Relaxed structures from a DFT study of these cases:
- Sn on Ga's site with added F near the interface of amorphous HfO2 on amorphous InGaZnO4
- Sn on Ga's site near the interface of amorphous HfO2 on amorphous InGaZnO4

They can include metastable forms and reference structures, such as a clean host or a free molecule. Learned potentials proposed many of the starting structures, and made any amorphous part.

A periodic cell (FGa19Hf40In20O160SnZn20), relaxed in r2SCAN:
261
Lattice="11 0 0 0 11 0 0 0 26.3517" pbc="T T T"
O 7.895 1.034 0.05
O 6.064 8.399 0.086
In 1.741 9.323 0.214
O 4.381 5.715 0.447
O 5.204 0.087 0.469
Ga 0.874 4.352 0.72
O 3.442 8.268 0.683
In 9.538 2.164 0.886
O 10.387 5.608 0.877
Zn 5.249 2.025 0.995
O 0.225 7.973 1.113
O 7.635 9.765 1.529
Zn 6.997 7.501 1.569
O 7.192 5.428 1.679
In 4.856 9.559 1.81
In 9.71 9.576 1.84
O 0.763 10.296 1.838
In 1.895 1.044 1.896
Zn 7.278 0.59 2.043
O 0.781 2.852 1.986
O 1.848 5.375 1.992
O 3.675 2.146 2.184
Ga 9.004 5.512 2.219
In 3.647 6.598 2.224
O 6.655 2.416 2.342
O 8.803 7.456 2.285
Ga 0.658 6.781 2.464
O 9.278 0.845 2.622
O 9.243 3.665 2.624
O 5.383 7.742 2.77
O 3.221 10.44 2.824
Zn 2.946 3.766 2.865
Zn 6.208 4.199 2.873
O 1.99 7.825 3.141
O 4.523 4.846 3.442
O 5.859 10.855 3.373
O 10.47 5.936 3.634
Ga 1.635 9.618 3.559
Zn 4.248 0.934 3.693
Zn 8.173 2.442 3.83
In 0.115 3.856 3.782
O 10.35 9.289 3.909
O 1.25 0.616 4.076
O 7.696 5.973 4.511
In 9.141 7.602 4.493
In 10.213 0.376 4.561
O 2.005 3.977 4.567
In 5.819 7.167 4.729
Ga 6.867 10.368 4.798
O 3.7 6.785 4.893
O 6.796 3.249 5.013
O 7.314 8.642 4.975
O 10.181 2.616 5.146
O 8.188 0.667 5.192
O 3.758 1.741 5.367
O 2.092 9.422 5.427
In 3.678 4.767 5.513
Ga 7.291 4.789 5.863
Zn 5.454 2.152 6.028
In 2.047 0.629 6.062
Ga 3.013 7.965 6.073
O 5.991 0.081 6.275
O 5.666 5.581 6.282
O 9.921 7.517 6.459
O 10.989 10.745 6.452
O 4.778 8.43 6.66
Zn 0.42 8.788 6.689
Ga 10.621 3.021 6.892
Ga 7.756 0.957 7.047
O 0.103 4.736 7.291
O 1.835 7.372 7.333
O 8.363 4.847 7.364
Ga 4.902 10.108 7.387
O 3.31 4.441 7.526
Ga 9.792 6.048 7.511
O 1.003 1.92 7.562
O 9.188 2.145 7.735
O 6.47 2.215 7.684
Zn 5.622 6.941 7.682
O 3.202 10.754 7.675
Zn 1.756 5.549 8.019
O 8.496 10.553 7.984
In 10.428 0.36 8.399
O 7.248 7.189 8.665
O 0.648 9.488 8.722
In 7.805 3.441 8.925
O 5.841 10.341 8.94
Zn 2.027 2.291 9.11
Ga 4.208 4.524 9.222
O 4.547 6.417 9.17
In 7.697 9.101 9.169
Ga 2.39 10.018 9.2
Zn 5.456 1.412 9.337
O 10.357 6.539 9.25
O 3.924 2.686 9.534
Ga 10.987 8.213 9.89
O 3.663 8.885 9.89
O 6.113 4.467 9.984
O 2.423 5.343 10.023
O 2.062 0.479 10.191
O 10.032 0.906 10.329
O 7.079 1.963 10.276
Ga 3.218 7.081 10.413
O 9.395 8.899 10.456
O 9.074 3.903 10.566
In 6.358 6.568 10.569
Ga 9.702 5.62 10.739
Ga 5.072 9.818 10.698
O 1.374 2.75 10.917
O 1.472 7.844 10.93
O 6.534 8.756 11.006
O 4.861 0.558 11.076
In 8.254 0.671 11.315
Zn 0.586 0.714 11.485
In 3.341 1.857 11.543
Ga 1.728 4.4 11.619
O 8.256 6.395 11.556
Zn 6.657 3.348 11.71
O 4.54 6.762 11.772
O 0.064 5.217 11.904
O 3.509 3.975 12.143
In 8.801 8.364 12.441
In 9.736 3.235 12.521
O 0.318 10.045 12.508
F 3.292 9.303 12.68
O 7.814 2.127 12.871
Ga 4.401 5.351 12.929
Sn 1.374 8.458 12.918
O 8.377 10.393 12.857
O 10.754 1.591 13.145
O 6.151 4.584 13.13
O 10.589 7.493 13.313
O 2.697 1.111 13.35
O 2.22 6.663 13.459
O 1.189 3.891 13.644
O 5.692 10.679 13.55
Zn 7.738 5.809 13.721
O 7.401 7.665 13.758
Zn 6.012 8.842 13.912
Zn 10.122 10.783 13.858
O 9.403 4.667 13.973
Hf 0.334 5.713 14.152
Zn 3.822 10.686 14.151
Hf 1.373 2.077 14.515
Hf 7.084 0.844 14.552
O 4.343 5.582 14.782
O 1.822 8.758 14.898
O 5.477 2.246 15.111
O 8.713 10.884 15.312
Hf 5.701 4.226 15.408
Hf 3.147 7.229 15.395
O 4.832 8.404 15.413
O 0.476 0.281 15.469
O 8.26 2.425 15.69
O 7.357 5.228 15.66
O 1.72 5.736 15.834
O 2.744 2.62 15.938
O 10.929 2.763 15.91
O 10.252 5.997 15.89
O 3.216 10.845 16.016
O 6.02 10.946 16.105
Hf 9.175 4.248 16.163
Hf 9.751 1.154 16.483
Hf 4.457 1.285 16.658
Hf 1.279 9.787 16.678
O 7.548 7.861 16.931
O 10.823 8.271 17.138
Hf 6.009 9.153 17.097
O 2.458 7.881 17.228
O 5.393 4.332 17.343
Hf 0.612 6.422 17.424
Hf 1.714 3.332 17.566
O 10.877 4.341 17.666
O 10.255 10.605 17.762
O 8.309 4.619 17.953
O 5.129 7.514 18.028
O 5.847 1.577 18.139
Hf 6.782 6.117 18.122
Hf 9.028 8.702 18.137
O 9.249 1.95 18.296
O 3.433 2.307 18.351
O 7.54 10.086 18.386
O 2.134 10.321 18.373
O 2.103 5.149 18.577
O 4.894 10.079 18.622
O 0.948 1.98 18.765
Hf 3.498 8.549 19.05
Hf 5.222 3.295 19.199
Hf 9.79 3.728 19.28
O 10.585 6.199 19.312
O 8.128 7.171 19.255
Hf 9.816 0.419 19.643
O 5.825 5.337 19.707
O 1.653 7.8 19.748
Hf 6.277 0.31 19.759
Hf 2.554 0.845 19.751
O 9.99 9.108 19.929
O 6.823 2.562 20.25
Hf 1.361 5.788 20.373
O 4.548 1.304 20.451
O 8.623 4.752 20.518
O 8.145 0.096 20.743
O 0.564 0.206 20.685
O 0.369 4.078 20.737
O 4.253 7.649 20.706
O 2.952 9.951 20.662
O 9.709 2.185 20.765
O 4.138 3.876 20.814
Hf 9.251 6.628 20.928
Hf 0.788 9.139 21.084
O 2.267 2.056 21.42
O 5.998 9.97 21.494
Hf 4.659 5.761 21.583
Hf 7.535 3.604 21.798
O 0.131 7.048 21.772
Hf 0.376 2.291 21.893
O 7.95 7.83 21.873
O 2.532 5.945 21.988
Hf 4.124 2.369 22.34
O 6.492 5.259 22.287
Hf 4.18 9.244 22.285
Hf 7.918 9.79 22.343
O 2.085 8.69 22.638
O 10.103 9.58 22.556
O 4.009 0.245 22.864
O 6.163 2.463 22.925
O 8.916 5.583 22.86
O 5.092 7.419 23.126
O 4.149 4.32 23.225
O 8.74 2.887 23.273
O 0.609 0.845 23.464
O 0.419 3.435 23.546
Hf 1.525 6.959 23.455
Hf 7.239 6.751 23.578
O 8.52 0.141 23.964
O 7.285 8.792 24.091
O 3.275 2.151 24.324
Hf 9.691 4.423 24.37
Hf 10.396 10.441 24.366
O 3.953 9.283 24.54
O 6.125 0.314 24.567
Hf 7.33 1.985 24.576
O 0.078 6.033 24.599
O 2.938 6.341 24.717
Hf 4.13 0.261 24.879
O 5.892 5.844 24.895
O 0.601 8.642 24.884
Hf 1.207 2.074 25.014
Hf 4 4.348 25.185
O 8.486 6.369 25.258
Hf 4.567 7.415 25.327
O 8.242 3.601 25.63
O 5.574 3.078 25.749
Hf 7.265 10.02 25.775
O 10.798 0.81 25.927
O 10.745 3.343 25.936
Hf 10.153 7.292 25.866
O 9.3 9.272 25.898
O 2.258 3.702 26.022
O 2.384 0.399 26.116
Zn 6.832 4.809 26.244

A periodic cell (FGa19Hf40In20O160SnZn20), relaxed in r2SCAN:
261
Lattice="11 0 0 0 11 0 0 0 26.3517" pbc="T T T"
O 7.88 1.026 0.037
O 6.073 8.392 0.075
In 1.741 9.328 0.217
O 4.389 5.716 0.445
O 5.191 0.092 0.46
Ga 0.888 4.367 0.721
O 3.451 8.278 0.684
In 9.505 2.192 0.878
O 10.388 5.615 0.885
Zn 5.261 2.029 1
O 0.234 7.989 1.112
O 7.634 9.779 1.524
Zn 7.024 7.535 1.576
O 7.208 5.451 1.699
In 4.862 9.585 1.82
In 9.723 9.616 1.842
O 0.78 10.319 1.838
In 1.911 1.069 1.911
O 0.829 2.895 2.008
O 1.866 5.414 1.971
Zn 7.29 0.603 2.053
O 3.697 2.172 2.195
In 3.667 6.625 2.223
O 6.688 2.445 2.318
Ga 9.019 5.54 2.251
O 8.831 7.492 2.285
Ga 0.682 6.81 2.469
O 9.295 0.857 2.608
O 9.263 3.684 2.644
O 5.407 7.773 2.761
O 3.234 10.47 2.83
Zn 2.957 3.791 2.873
Zn 6.221 4.216 2.901
O 2.005 7.859 3.155
O 4.531 4.899 3.438
O 5.874 10.891 3.385
O 10.492 5.968 3.638
Ga 1.644 9.654 3.576
Zn 4.255 0.957 3.717
Zn 8.182 2.475 3.843
In 0.143 3.892 3.795
O 10.39 9.344 3.914
O 1.271 0.665 4.085
O 7.743 6.039 4.505
In 9.189 7.661 4.501
In 10.241 0.429 4.583
O 2.036 4.062 4.575
In 5.872 7.246 4.725
Ga 6.891 10.442 4.822
O 3.759 6.894 4.919
O 6.788 3.338 4.984
O 7.36 8.717 4.966
O 8.215 0.752 5.195
O 10.224 2.667 5.174
O 3.775 1.783 5.381
O 2.149 9.507 5.437
In 3.717 4.87 5.498
Ga 7.324 4.857 5.858
In 2.079 0.676 6.098
Zn 5.466 2.223 6.052
Ga 3.092 8.079 6.11
O 6.024 0.175 6.286
O 5.719 5.68 6.288
O 9.997 7.589 6.447
O 0.037 10.806 6.478
O 4.835 8.559 6.7
Zn 0.481 8.872 6.736
Ga 10.651 3.099 6.918
Ga 7.774 1.028 7.08
O 0.145 4.819 7.299
O 8.406 4.927 7.35
O 1.895 7.497 7.362
O 3.369 4.564 7.51
Ga 9.826 6.136 7.51
Ga 4.971 10.223 7.477
O 1.028 1.991 7.6
O 6.503 2.323 7.688
Zn 5.719 7.065 7.67
O 9.223 2.217 7.755
O 3.248 10.844 7.754
Zn 1.798 5.662 7.978
O 8.565 10.618 7.968
In 10.462 0.448 8.431
O 7.325 7.322 8.666
O 0.754 9.639 8.814
In 7.843 3.538 8.933
O 5.931 10.534 8.973
Zn 2.02 2.413 9.151
Ga 4.282 4.646 9.18
O 4.615 6.59 9.172
O 10.411 6.659 9.23
In 7.656 9.265 9.218
Ga 2.521 10.166 9.337
Zn 5.493 1.484 9.395
O 3.904 2.816 9.568
O 6.125 4.563 9.944
O 2.529 5.524 9.95
Ga 0.009 8.336 9.895
O 3.788 9.11 10.158
O 2.056 0.631 10.302
O 7.175 2.067 10.288
O 10.089 0.981 10.398
O 9.271 3.981 10.438
Ga 3.314 7.282 10.421
In 6.39 6.666 10.537
O 9.399 8.976 10.475
Ga 9.747 5.727 10.698
O 1.268 2.989 10.916
O 1.482 7.883 10.932
O 4.883 0.763 11.136
O 6.6 8.828 11.057
In 8.325 0.799 11.431
Ga 5.129 9.963 11.353
Ga 1.845 4.656 11.456
O 8.269 6.401 11.518
Zn 0.587 0.475 11.561
In 3.298 1.979 11.6
Zn 6.585 3.286 11.752
O 4.582 6.851 11.821
O 0.166 5.356 11.852
In 10.335 3.269 12.17
O 3.463 4.068 12.165
In 8.689 8.389 12.42
O 0.161 9.899 12.563
F 3.038 9.258 12.721
Ga 4.424 5.407 12.932
Sn 1.238 8.315 12.947
O 8.259 10.414 12.921
O 7.438 1.973 12.957
O 10.656 1.472 13.111
O 6.113 4.567 13.108
O 2.604 1.067 13.326
O 5.38 10.223 13.257
O 10.465 7.394 13.351
O 2.168 6.55 13.455
O 1.063 3.76 13.649
Zn 7.835 5.67 13.605
O 9.451 4.485 13.818
O 7.397 7.525 13.763
Zn 10.027 10.683 13.922
Zn 5.882 8.516 13.952
Hf 0.261 5.607 14.147
Zn 3.669 10.561 14.154
Hf 1.268 1.965 14.537
Hf 7.088 0.807 14.58
O 4.306 5.514 14.793
O 1.7 8.611 14.932
O 5.376 2.159 15.118
Hf 5.671 4.141 15.368
Hf 3.048 7.104 15.421
O 8.636 10.742 15.387
O 0.386 0.174 15.473
O 7.37 5.066 15.537
O 4.732 8.254 15.47
O 8.142 2.256 15.697
O 1.649 5.602 15.848
O 2.647 2.513 15.943
O 10.797 2.647 15.9
O 10.171 5.875 15.869
O 5.846 10.786 15.919
O 3.084 10.75 15.993
Hf 9.127 4.128 16.104
Hf 9.678 1.038 16.519
Hf 4.37 1.175 16.634
Hf 1.207 9.685 16.698
O 7.489 7.765 16.933
O 10.733 8.167 17.137
Hf 5.947 9.065 17.081
O 5.408 4.303 17.322
O 2.379 7.78 17.253
Hf 0.529 6.322 17.422
Hf 1.684 3.268 17.584
O 10.843 4.249 17.655
O 10.231 10.518 17.792
O 8.283 4.547 17.907
O 5.803 1.496 18.072
Hf 6.746 6.046 18.134
O 5.095 7.456 18.062
Hf 8.966 8.632 18.144
O 9.202 1.872 18.314
O 3.401 2.249 18.34
O 7.465 10.021 18.333
O 2.081 10.244 18.378
O 2.067 5.086 18.581
O 4.825 10.04 18.564
O 0.91 1.904 18.767
Hf 3.456 8.484 19.057
Hf 5.195 3.226 19.168
Hf 9.748 3.67 19.271
O 10.555 6.125 19.311
O 8.097 7.106 19.261
Hf 6.245 0.252 19.726
Hf 9.811 0.362 19.663
O 5.803 5.267 19.713
Hf 2.527 0.776 19.751
O 1.623 7.744 19.769
O 9.952 9.037 19.936
O 6.798 2.495 20.206
O 4.526 1.25 20.422
Hf 1.338 5.735 20.379
O 8.593 4.703 20.511
O 8.115 0.036 20.704
O 0.553 0.147 20.7
O 0.338 4.025 20.726
O 4.224 7.593 20.712
O 2.941 9.898 20.657
O 9.683 2.131 20.78
O 4.127 3.82 20.799
Hf 9.23 6.584 20.939
Hf 0.757 9.08 21.096
O 2.246 2.012 21.402
O 5.973 9.928 21.467
Hf 4.642 5.707 21.587
Hf 7.493 3.548 21.774
O 0.111 7.002 21.775
Hf 0.359 2.256 21.895
O 7.926 7.801 21.861
O 2.508 5.888 21.992
Hf 4.101 2.325 22.329
O 6.486 5.22 22.283
Hf 4.167 9.204 22.284
Hf 7.9 9.759 22.338
O 2.07 8.647 22.637
O 10.081 9.551 22.554
O 3.995 0.21 22.852
O 6.134 2.414 22.896
O 8.916 5.579 22.857
O 5.088 7.39 23.125
O 4.144 4.288 23.217
O 8.687 2.894 23.282
O 0.601 0.823 23.466
O 0.387 3.41 23.54
Hf 1.519 6.92 23.463
Hf 7.23 6.728 23.572
O 8.505 0.121 23.952
O 7.276 8.769 24.082
O 3.258 2.123 24.305
Hf 9.676 4.414 24.376
Hf 10.379 10.426 24.367
O 3.94 9.261 24.535
O 6.111 0.294 24.556
Hf 7.29 1.983 24.588
O 0.07 6.016 24.612
O 2.945 6.321 24.713
Hf 4.115 0.242 24.873
O 5.889 5.817 24.892
O 0.594 8.63 24.887
Hf 1.195 2.061 25.019
Hf 4.008 4.34 25.181
O 8.481 6.346 25.257
Hf 4.571 7.404 25.335
O 5.578 3.054 25.724
O 8.245 3.584 25.659
Hf 7.263 10.014 25.769
O 10.772 0.81 25.919
O 10.752 3.347 25.948
Hf 10.148 7.285 25.88
O 9.291 9.263 25.896
O 2.263 3.695 26.01
O 2.375 0.403 26.114
Zn 6.86 4.837 26.261

A periodic cell (FGa19Hf40In20O160SnZn20, charge +1, net moment 1 μB), relaxed in r2SCAN:
261
Lattice="11 0 0 0 11 0 0 0 26.3517" pbc="T T T"
O 7.858 1.016 0.075
O 6.056 8.383 0.111
In 1.729 9.302 0.225
O 4.389 5.694 0.439
O 5.189 0.077 0.462
Ga 0.885 4.338 0.717
O 3.441 8.254 0.67
In 9.52 2.173 0.873
O 10.386 5.594 0.897
Zn 5.23 2.02 0.984
O 0.214 7.961 1.122
Zn 6.985 7.486 1.588
O 7.615 9.772 1.552
O 7.186 5.417 1.693
In 4.846 9.554 1.809
In 9.711 9.573 1.844
O 0.765 10.29 1.849
In 1.892 1.043 1.896
Zn 7.26 0.597 2.041
O 0.778 2.849 1.992
O 1.85 5.367 1.994
O 3.671 2.153 2.194
Ga 9.002 5.509 2.238
In 3.647 6.594 2.2
O 6.641 2.418 2.337
O 8.787 7.459 2.29
Ga 0.662 6.775 2.475
O 9.257 0.844 2.618
O 9.236 3.66 2.639
O 5.37 7.743 2.779
O 3.226 10.443 2.83
Zn 2.956 3.77 2.9
Zn 6.191 4.201 2.896
O 1.997 7.825 3.142
O 5.871 10.876 3.382
O 4.516 4.882 3.472
O 10.461 5.94 3.642
Ga 1.644 9.619 3.573
Zn 4.24 0.937 3.703
Zn 8.168 2.447 3.841
In 0.118 3.857 3.783
O 10.331 9.3 3.916
O 1.248 0.617 4.085
O 7.68 5.993 4.517
In 9.131 7.617 4.508
In 10.211 0.385 4.57
O 2.005 3.999 4.594
In 5.806 7.182 4.743
Ga 6.854 10.387 4.831
O 6.78 3.268 5.01
O 3.698 6.84 4.966
O 7.297 8.658 4.988
O 8.182 0.693 5.201
O 10.198 2.634 5.168
O 3.753 1.73 5.385
O 2.099 9.447 5.443
In 3.652 4.823 5.555
Ga 7.277 4.809 5.868
Zn 5.444 2.167 6.039
In 2.046 0.624 6.087
Ga 3.03 8.027 6.149
O 5.997 0.098 6.324
O 5.657 5.597 6.314
O 9.935 7.54 6.463
O 10.985 10.758 6.471
Zn 0.42 8.819 6.732
O 4.779 8.484 6.753
Ga 10.639 3.062 6.908
Ga 7.758 0.993 7.059
O 0.102 4.774 7.363
O 8.362 4.878 7.358
O 1.836 7.455 7.41
Ga 9.778 6.091 7.533
Ga 4.916 10.159 7.492
O 1.008 1.94 7.583
O 3.298 4.549 7.585
O 9.196 2.18 7.74
O 6.465 2.259 7.695
Zn 5.609 6.961 7.71
O 3.191 10.765 7.737
O 8.497 10.598 8.007
Zn 1.737 5.635 8.091
In 10.429 0.405 8.414
O 7.264 7.235 8.643
O 0.665 9.574 8.803
In 7.825 3.486 8.915
Zn 2.014 2.337 9.133
O 5.822 10.451 9.055
In 7.637 9.165 9.172
Ga 4.206 4.584 9.268
O 4.57 6.503 9.277
O 10.314 6.621 9.271
Ga 2.432 10.055 9.297
Zn 5.497 1.468 9.36
O 3.93 2.719 9.522
Ga 10.932 8.3 9.926
O 6.109 4.497 9.998
O 2.458 5.446 10.094
O 3.716 9.001 10.103
O 2.106 0.529 10.285
O 7.156 1.991 10.262
O 10.08 0.96 10.365
In 6.388 6.601 10.544
Ga 3.235 7.196 10.516
O 9.332 8.987 10.499
O 9.075 3.959 10.556
Ga 9.682 5.682 10.752
O 1.365 2.842 10.913
O 1.399 7.849 10.958
O 6.596 8.758 11.016
Ga 5.103 9.917 11.088
O 4.992 0.773 11.157
In 8.308 0.685 11.331
Zn 0.608 0.611 11.53
In 3.333 1.936 11.555
Ga 1.737 4.484 11.635
O 8.233 6.42 11.587
Zn 6.729 3.355 11.709
O 0.031 5.226 11.913
O 4.598 6.888 11.938
O 3.522 4.023 12.127
In 9.876 3.229 12.431
In 8.639 8.442 12.466
O 0.098 9.96 12.504
F 2.896 9.3 12.662
O 7.898 2.165 12.87
Ga 4.465 5.332 12.921
Sn 1.154 8.369 12.958
O 5.234 10.088 12.992
O 8.197 10.5 12.979
O 10.785 1.543 13.149
O 6.185 4.572 13.133
O 2.716 1.088 13.328
O 10.406 7.414 13.347
O 2.088 6.593 13.469
Zn 5.641 8.311 13.512
O 1.167 3.864 13.604
Zn 7.806 5.781 13.717
O 7.327 7.616 13.817
Zn 10.137 10.774 13.923
O 9.4 4.571 13.982
Zn 3.706 10.526 14.093
Hf 0.245 5.649 14.17
Hf 1.411 2.061 14.489
Hf 7.34 0.931 14.605
O 4.285 5.513 14.766
O 1.651 8.643 14.938
O 5.591 2.222 15.042
O 4.668 8.27 15.215
Hf 5.69 4.204 15.383
Hf 2.996 7.09 15.38
O 8.871 10.857 15.408
O 0.598 0.272 15.492
O 8.346 2.338 15.697
O 7.351 5.194 15.668
O 6.06 10.831 15.785
O 2.825 2.594 15.871
O 0.013 2.762 15.913
O 1.649 5.588 15.876
O 10.193 5.979 15.915
O 3.33 10.734 15.977
Hf 9.175 4.224 16.201
Hf 4.484 1.262 16.543
Hf 9.928 1.128 16.566
Hf 1.237 9.713 16.727
Hf 5.803 9.021 16.774
O 7.479 8.039 16.931
O 2.383 7.812 17.218
O 10.762 8.229 17.189
O 5.383 4.229 17.313
Hf 1.741 3.346 17.499
Hf 0.565 6.383 17.472
O 10.861 4.313 17.656
O 5.029 7.359 17.815
O 10.456 10.593 17.823
O 8.288 4.599 17.96
O 5.818 1.443 18.052
Hf 6.731 6.079 18.123
Hf 9.001 8.733 18.162
O 9.3 1.976 18.294
O 3.445 2.271 18.276
O 2.269 10.269 18.316
O 5.097 9.87 18.531
O 2.088 5.125 18.582
O 7.942 10.399 18.573
O 0.999 1.975 18.682
Hf 3.505 8.482 19.015
Hf 5.199 3.197 19.151
O 8.084 7.155 19.197
Hf 9.809 3.77 19.316
O 10.563 6.096 19.331
Hf 9.64 0.418 19.644
Hf 2.53 0.825 19.686
O 5.811 5.277 19.671
O 1.629 7.762 19.719
Hf 6.287 0.23 19.757
O 9.941 8.901 19.996
O 6.819 2.481 20.168
O 4.532 1.248 20.378
Hf 1.364 5.751 20.398
O 8.608 4.765 20.546
O 0.483 0.149 20.61
O 4.251 7.571 20.643
O 2.964 9.905 20.613
O 0.401 4.018 20.742
O 9.659 2.195 20.768
O 4.147 3.811 20.789
O 8.088 0.159 20.936
Hf 9.237 6.677 20.918
Hf 0.76 9.106 21.062
O 2.247 1.979 21.391
O 5.965 9.9 21.448
Hf 4.661 5.699 21.58
Hf 7.52 3.513 21.736
O 0.139 7.001 21.771
Hf 0.358 2.22 21.875
O 7.879 7.81 21.859
O 2.54 5.917 21.999
Hf 4.16 9.202 22.249
Hf 4.104 2.314 22.315
O 6.501 5.184 22.271
Hf 7.882 9.759 22.396
O 2.062 8.67 22.613
O 10.053 9.534 22.581
O 4.006 0.199 22.837
O 6.142 2.397 22.881
O 8.946 5.631 22.873
O 5.074 7.365 23.09
O 4.141 4.27 23.208
O 8.686 2.886 23.273
O 0.593 0.796 23.456
O 0.387 3.379 23.523
Hf 1.518 6.943 23.462
Hf 7.238 6.699 23.556
O 8.498 0.098 24.027
O 7.25 8.735 24.122
O 3.25 2.101 24.292
Hf 9.682 4.402 24.354
Hf 10.386 10.405 24.38
O 3.949 9.244 24.514
O 6.107 0.279 24.555
Hf 7.282 1.976 24.578
O 0.083 6.004 24.613
O 2.945 6.319 24.713
Hf 4.109 0.222 24.859
O 5.883 5.809 24.879
O 0.593 8.614 24.891
Hf 1.193 2.052 25.001
Hf 4.003 4.33 25.172
O 8.471 6.315 25.281
Hf 4.573 7.396 25.31
O 8.247 3.56 25.648
O 5.573 3.039 25.713
Hf 7.255 10.003 25.778
O 10.776 0.804 25.926
O 10.753 3.344 25.929
Hf 10.14 7.255 25.88
O 9.287 9.241 25.927
O 2.266 3.671 26.012
O 2.372 0.372 26.11
Zn 6.872 4.827 26.235
